DFT results

r²SCAN predicts that the (110) surface of Ti5Mo3 in P4/mmm (9.0 Å film) has a surface energy γ of 2.2 J m⁻².

rVV10 gives ZrVSnSe6 in Cm a volume per atom of 25 Å^3/atom.